DFT results

Y₃CuSiSe₇ (space group P6₃, hexagonal) | r²SCAN | net magnetic moment μ: 0.00 μ_B/atom
Ti3VIr2O (space group Fd-3m) | GGA-PBEsol | net magnetic moment μ: 0.00 μ_B/atom
B₅O₆Cl₃ (space group R3̄c, rhombohedral) | HSE | net magnetic moment μ: 0.00 μ_B/atom
Hf₃CdB₄Bi (space group P3m1, trigonal) | r²SCAN | net magnetic moment μ: 0.00 μ_B/atom
BeB₂O₄ (space group Cc, monoclinic) | r2SCAN+U | net magnetic moment μ: 0.00 μ_B/atom
CsLi₄Mg₂V₃Si₁₂O₃₆ (space group C2, monoclinic) | r²SCAN | net magnetic moment μ: 0.00 μ_B/atom
V₇S₁₃ (space group P1̄, triclinic) | r2SCAN+rVV10 | net magnetic moment μ: 0.60 μ_B/atom
Ti3Cu2CdGa6 (space group P4/mmm) | r2SCAN+rVV10 | net magnetic moment μ: 0.00 μ_B/atom